Calculated properties

According to SevenNet-l3i5 (machine-learned potential), cubic Al2 Ni1 Rh1 (Fm-3m) has a lowest zone-center optical phonon frequency (negative if imaginary) of 156.8 cm⁻¹.